Simulation summary

PET-OMAD-S (machine-learned potential) run on ZnCd2SeTe2 (P3m1, #156) finished: atomic volume = 30.2 Å3/atom
DFT (LDA) run on CdMg3TeSSe2 (Amm2, #38) finished: atomic volume = 26.9 Å3/atom